[DFT-PBEsol] BaFe2P2I2 in Immm, opposite spins on successive (100) layers: maximum atom-resolved spin moment = 1.844 μB, energy relative to the ferromagnetically initialized state = 15.37 meV per Fe atom
[PBE+U] Rb2Na4Mn2O5 in P42/mnm: maximum atom-resolved spin moment = 4.360 μB
[DFT-r2SCAN] Mg3B2MnO8 in Pmc21: maximum atom-resolved spin moment = 2.980 μB
[DFT-r2SCAN] Ba2YFe4O8 in Cmmm: maximum atom-resolved spin moment = 3.880 μB